formula; symmetry; system; functional; remark; result
BN; Fmm2; sheet, 1 layer; rev-vdW-DF2; -; VBM depth below vacuum 6.0 eV
θ-CuGa2; P4/mmm; (001) surface, 17.3 Å film; PBEsol; -; work function 4.7 eV
SnSSe; Imma; neutral Se-on-S antisite defect (Se_S), 24-atom supercell, referenced to the pure elements; PBEsol; -; defect formation energy 0.2 eV
CsRb2Sn3Br9 (cesium rubidium tin bromide); P-3m1; -; PBE; -; hole effective mass (harmonic mean over directions) 0.067 m0
Sn3Si5 (tin silicide); P-43m; -; MS2; doubtful: it includes the strain energy of another functional's geometry; ΔH_mix from the Fd-3m end members Si and Sn 183.0 meV/atom
tetragonal indium(II) telluride; -; (1 0 1) slab, 11.1 Å thick layer; PBE; -; surface energy γ 0.3 J/m^2
hafnium(IV) silicate (HfSiO4); F-43m; (1 1 0) slab, 11.7 Å thick layer; RPBE; -; VBM depth below vacuum 5.4 eV
CrCoCu; Imm2; (100) surface, 6.2 Å film; PBEsol; doubtful; work function 4.5 eV